Computed values

1. a 3-layer stack of WS2 in AbA BcB AbA stacking, sites lettered from the bottom, anions in capitals, doped by two symmetric gates, carriers at 300 K, atoms held fixed: rev-vdW-DF2 with spin-orbit coupling (remark: not checked against measurements) fraction of free carriers localised on layer 1 from the bottom at a hole concentration of 0.3×10¹³ cm⁻² 0.20, fraction of free carriers localised on layer 2 from the bottom at a hole concentration of 0.3×10¹³ cm⁻² 0.60, fraction of free carriers localised on layer 3 from the bottom at a hole concentration of 0.3×10¹³ cm⁻² 0.20, fraction of the doped electrons in layer 1 from the bottom at n = 0.3×10¹³ cm⁻² 0.32, fraction of the doped electrons in layer 2 from the bottom at n = 0.3×10¹³ cm⁻² 0.37, fraction of the doped electrons in layer 3 from the bottom at n = 0.3×10¹³ cm⁻² 0.32
2. 3-ML H-MoTe2 with AbA/CaC/AbA interlayer registry, anions in capital letters, lowest plane first, gate-doped equally from both sides, carrier distribution at 300 K, atoms not allowed to move: rev-vdW-DF2 with spin-orbit coupling (remark: not checked against measurements) fraction of free carriers localised on layer 1 from the bottom at a hole concentration of 0.3×10¹³ cm⁻² 0.44, fraction of free carriers localised on layer 2 from the bottom at a hole concentration of 0.3×10¹³ cm⁻² 0.12, fraction of free carriers localised on layer 3 from the bottom at a hole concentration of 0.3×10¹³ cm⁻² 0.44, fraction of the doped electrons in layer 1 from the bottom at n = 0.3×10¹³ cm⁻² 0.23, fraction of the doped electrons in layer 2 from the bottom at n = 0.3×10¹³ cm⁻² 0.55, fraction of the doped electrons in layer 3 from the bottom at n = 0.3×10¹³ cm⁻² 0.23